The (Nb_Zr + Va_O) complex in monoclinic ZrO2 (P21/c, monoclinic) (charge 0, spin 1/2, on the O site with 4 Zr at a mean 2.21 Å, about C1 symmetry, nucleus: O with 1 Nb at 2.17 Å and 3 Zr at 2.19 to 2.22 Å, 2.17 Å from the atom with the most spin) was studied in r²SCAN on HSE06 geometries (remark: in a test radical the isotropic part was over 25% off the all-electron value), where its ¹⁷O isotropic hyperfine coupling constant equals -0.71 MHz and its A_dip(¹⁷O) (A∥ = A_iso + 2A_dip) equals -2.68 MHz.